First-principles data

tetragonal PtCuAg2 (space group P4mm) | DFT (PBEsol) | K0 161 GPa
tetragonal TiTaV2Ge2 (space group P4mm) | PET-OMAD-S (machine-learned potential) | elastic modulus C11 196.8 GPa | elastic modulus C12 202.3 GPa | elastic modulus C13 103.3 GPa | elastic modulus C33 328.0 GPa | elastic modulus C44 68.54 GPa
tetragonal MgPd5P (space group P4/mmm) | DFT (r2SCAN) | cell volume per atom 15.1 A^3/atom
Mg2ScGe (space group P4/mmm) | DFT (LDA) | ΔEf -0.38 eV per atom